When CoPt₂NiSi₄ (Pm, No. 6) is calculated with PET-OMat-S (machine-learned potential), the bulk modulus is 178 GPa.